DFT results

[transition-state theory on r²SCAN+rVV10] H-covered Si(111), reaction PH3(g) + H* → PH2* + H2(g) (exchange with a surface group; the two bonds swap partners) at a surface Si atom, 1.15 nm² cell (remark: not checked against measurements): decadic logarithm of the rate per available site in 1/s, from the gas phase over the barrier, at 1 Torr and 400 °C = -11.5, decadic logarithm of the rate per available site in 1/s, from the gas phase over the barrier, at 1 Torr and 600 °C = -8.1, decadic logarithm of the rate per available site in 1/s, from the gas phase over the barrier, at 1 Torr and 800 °C = -5.9, decadic logarithm of the rate per available site in 1/s, from the gas phase over the barrier, at 1 Torr and 1000 °C = -4.4
[transition-state theory on HSE06-D3(BJ)//r²SCAN+rVV10] (101)-oriented α-cristobalite SiO2 with 4.9 single surface silanol groups per square nanometer, etch step (*O)3Si(OH) + H2O(g) → (*O)2Si(OH)2 + *OH (H2O breaking the Si-O back bond, with a neighbouring group of the surface as the proton's relay), 1.63 nm² cell (remark: r2SCAN+rVV10 missed its lab check on barriers; a higher saddle may lie on the way; a lower path may exist): log base 10 of the number of barrier crossings per second per open site from the gas at 250 °C and 1 Torr = -15.4, log base 10 of the number of barrier crossings per second per open site from the gas at 600 °C and 1 Torr = -8.8, log10 of the rate constant in s⁻¹ for reaction from the adsorbed state at 25 °C = -28.0, log10 of the rate constant in s⁻¹ for reaction from the adsorbed state at 250 °C = -10.9, log10 of the rate constant in s⁻¹ for reaction from the adsorbed state at 600 °C = -1.9